Simulation summary

- orthorhombic Fe2Pt (Cmmm): HSE06 hybrid DFT computed band gap 0.00 eV
- orthorhombic W2V3 (Fmmm), using the Ta2V3 cell parameters: r2SCAN+SOC computed band gap 0.00 eV
- tetragonal KZnSb (P4/nmm): DFT-LDA computed band gap 0.00 eV
- orthorhombic W3Ti (Pmm2): DFT-LDA computed band gap 0.00 eV
- cubic ordered Hg0.75Zn0.25S (P-43m): rSCAN computed band gap 0.41 eV
- tetragonal Sc2TiInN (P4/mmm): HSEsol computed band gap 0.00 eV
- rhombohedral CdAl4N4Te (R3m): r2SCAN meta-GGA computed band gap 0.00 eV
- tetragonal Al3BP4 (P-4m2): DFT (PBEsol) computed band gap 0.80 eV